Task: estimate the PBEsol on r2SCAN geometries result for interstitial Mg in TaC in Fm-3m (remark: not checked against measurements).
Answer: heat of solution of Mg from bulk magnesium 9.96 eV

Task: estimate the r²SCAN result for the point defect Ga_Nb in niobium carbide NbC in Fm-3m (element-rich limits at μi = μi(pure element) or where a vacancy formation energy reaches zero, other compounds neglected) (remark: not checked against measurements).
Answer: heat of solution of bulk gallium at the Nb-rich limit 2.67 eV and heat of solution of bulk gallium at the C-rich limit 2.60 eV

Q: What does PBEsol (partly with r2SCAN force constants) + T-matrix and Boltzmann transport give for the point defect Fe_Zn in zinc indium gallium oxide ZnInGaO4 in R3m (ordered approximant, q = +1 defect with 5 unpaired e⁻, 1E20 defects/cc, free-carrier scattering not included) (remark: the same calculation in r2SCAN missed its lab check on dopants that give free carriers; the defect's scattering is probably a little low; leaves out scattering by the defect's spin or reorientation; the real, disordered material conducts heat much less well)?
A: The κph(300 K) along c is 16.3 W/m·K.

Task: estimate the ωB97X-D3(BJ) result for the prereaction complex for gas-phase formation of Ta(CH3O)(OH)4 and CH3OH from Ta(CH3O)2(OH)3 and H2O by protonolysis (spin multiplicity 1).
Answer: Ta–O distance (bond broken in the reaction) 1.90 Å, MBO(Ta–O) for the bond broken during the reaction 1.12, H–O distance (bond broken in the reaction) 0.97 Å, MBO(H–O) for the bond broken during the reaction 0.95, Ta–O separation for the bond created by the reaction 2.41 Å and Ta-O Mayer bond order (bond formed by the reaction) 0.32

Q: What does LAK on r2SCAN geometries give for a Zn atom (bonded to 5 O; to 4 O without the defect; 2.83 Å from the defect) at interstitial H (charge +1; as a hydroxyl; nearest metals Ga at 2.4 Å, Ga at 2.6 Å, In at 2.6 Å, Zn at 2.8 Å and In at 3.3 Å) in a-InGaZnO (In:Ga:Zn = 1:4:1) (remark: such values missed their lab check; a learned potential made the glass; includes a lasting rearrangement of the glass)?
A: The ⁶⁷Zn NQCC (C_Q) is -25.1 MHz.

Task: estimate the DLPNO-CCSD(T)/CBS//B3LYP-D4 plus ωB97M-V/SMD solvation with no outer waters result for the exchange reaction C2H4O2 + [TeO(C2H3O2)(OH)4]⁻ ⇌ H2O + [TeO(C2H3O2)2(OH)3]⁻ in aq. solution (ligand, in any protonation state: acetate) (remark: not checked against measurements, and ωB97M-V/SMD's mean absolute error on binding constants is 9.3 log units).
Answer: decimal logarithm of the equilibrium constant K at 25 °C -3.3

Q: What does RPBE ΔSCF on r2SCAN+rVV10 geometries give for a surface Ta atom (bonded to H and 10 Ta, and to C and Cl of the adsorbate; 0.1 Å above the adsorbate-free surface's top heavy atom) beside reacted AlMe2Cl (split into C2H5Al (on Ta), H (on Ta) and Cl (on Ta)) on clean Ta(110) (0.81 nm⁻² coverage) (remark: its lab check passed, but had no case like this; other products may be lower)?
A: The Ta 4f7/2 binding energy (referenced to the Fermi level, calibrated to one measured line) is 22.38 eV and the Ta 4f7/2 chemical shift referenced to the substrate's own Ta 4f7/2 line is 0.82 eV.

Task: estimate the HSE result for Ga on As's site near the interface of pseudomorphic Al0.25Ga0.75As on GaAs(001) (0.9 Å into the GaAs from interface 1, at a site bonded to 4 Ga) (remark: one site in one model; not converged with the cell's size; this method missed its lab check).
Answer: +1/0 CTL relative to the GaAs VBM 0.03 eV, E_CBM(GaAs) − ε(+1/0) 1.22 eV, +1/0 CTL relative to the Al0.25Ga0.75As VBM 0.17 eV, E_CBM(Al0.25Ga0.75As) − ε(+1/0) 1.41 eV, 0/-1 CTL relative to the GaAs VBM 0.38 eV and E_CBM(GaAs) − ε(0/-1) 0.87 eV

Task: estimate the ωB97M-V/C-PCM//B3LYP-D4 result for the breaking of the Si-O bond in a cluster model of SiO2, Si(OSiH3)F2-OSiH3, on reaction with HF2⁻ in the aqueous phase (4 additional explicit water molecules, 1 M etchant, associative mechanism) (remark: this method missed its lab check).
Answer: G(product complex) − G(separated reactants) at 25 °C -4.4 kJ/mol

Q: What does rev-vdW-DF2//r2SCAN+rVV10 give for the reaction 2 N (adatoms) → N2(g) (desorption of a group V dimer) at two adatoms in neighbouring hollows (bare N and bare N) on clean GaN(0001) with N adatoms, strained by −3.0% in its plane (not counting the cost of moving one adatom there from the 2×2 pattern, 0.99 nm² cell) (remark: not checked against measurements)?
A: The overall reaction energy, products separated is 0.06 eV.

Task: estimate the r²SCAN result for an interfacial N dangling bond backed by two Si and one Ga, with H added, in Si3N4 on the polar faces of GaN (1.4 Å into amorphous Si3N4 from interface 1 (Ga face, (0001), of GaN)) (remark: one site in one model; a lower structure may be missing; not checked against measurements).
Answer: H passivation (binding) energy vs. interstitial H at 1.8 Å depth in amorphous Si3N4, EF − EV = Eg/2 in GaN, positive if bound -0.32 eV and H passivation (binding) energy vs. interstitial H at 1.8 Å depth in amorphous Si3N4, EC − EF = 0 in GaN, positive if bound -0.32 eV

Task: estimate the HSE06 on r2SCAN geometries result for a Zn atom (bonded to 4 O; 3.10 Å from the defect) at two interstitial H from a split H2 (charge 0; as one H on metal and a hydroxyl; the metals nearest to either H are Zn at 1.6 Å, Zn at 1.7 Å, In at 2.6 Å, Zn at 2.6 Å and In at 2.6 Å) in amorphous indium zinc oxide with an atomic In:Zn ratio of 2:1 (remark: such values missed their lab check; a learned potential made the glass; the sign means little, as η is near 1).
Answer: ⁶⁷Zn NQCC (C_Q) -10.9 MHz